DFT results

Crystal	Symmetry	Method	Remark	Mixing energy relative to Ba$_2$ZnSeO$_6$ and Sr$_2$ZnSeO$_6$ in the Fm-3m structure [meV per atom]
BaSrZnSeO$_6$	F-43m, no. 216	hybrid DFT (HSE06)	doubtful: the cell and its end members may not have kept one structure	9.679